Simulation summary

Task: estimate the DFT-HSE06 result for RbTaP2O8 (space group C2/m) (under uniaxial strain of +0.5% in the [001] direction).
Answer: unit cell dimension a 8.767 Å, unit cell dimension b 5.218 Å, c 8.634 Å, mass density 3.840 g/cm^3, avg. NN distance rNN 1.682 Å and distance from tantalum to the closest atom in its first coordination shell 1.935 Å

Task: estimate the rVV10 result for TiBrI2 (space group Ama2) (under uniaxial strain of +2% in the [010] direction) (remark: doubtful).
Answer: cell volume per atom 33.5 Å^3/atom

Q: What does HISS give for InTe2 (space group P-3m1)?
A: The bulk modulus B is 53 GPa.

Task: estimate the DFT (LDA) result for ordered Al2Zr0.5Hf0.5O5 (space group Amm2) (remark: doubtful: it includes the strain energy of another functional's geometry).
Answer: enthalpy of formation -3.54 eV/atom

Q: What does DFT-PBEsol give for Ir3Co4 (space group Immm)?
A: The cell volume per atom is 11.9 Å^3/atom.

Q: What does vdW-DF-cx give for ZnSe (space group R-3m) (remark: doubtful)?
A: The mh* (harmonic average over directions) is 0.509 m_e.
In the lab, ZnSe (F-43m) shows a hole mass of 0.6 m_e (density-of-states).

Q: What does DFT-HSE06 give for NpAsSe (space group P4/nmm)?
A: The mean density of states in a window of roughly ±0.2 eV centred on EF is 0.295 states/eV per atom, the electron spin polarization in an energy window around EF is 41.81 % and the largest atomic spin magnetic moment is 3.583 μ_B.

Q: What does DFT-HSE06 give for ordered SnS0.2Se0.6Te0.2 (space group I4mm)?
A: The cell volume per atom is 28.1 Å^3/atom.

Q: What does DFT-r2SCAN give for Ba2CdSe2F2 (space group P-4m2)?
A: The G_Hill is 24.79 GPa, the modulus of elasticity (Hill average) is 63.70 GPa, the C11 is 93.88 GPa, the C12 is 23.44 GPa and the C13 is 37.94 GPa.

Q: What does PET-MAD-S 1.6 (machine-learned potential) give for ordered BaMg0.5Hg0.5As2 (space group I-4m2)?
A: The cell volume per atom is 27.0 Å^3/atom.

Task: estimate the MN12-SX result for Mg2PbZnTe4 (space group Pm).
Answer: calculated minimum vertical band gap 2.137 eV

Task: estimate the DFT-HSE06 result for Hf2VPt (space group P4/mmm).
Answer: calculated E_gap 0.00 eV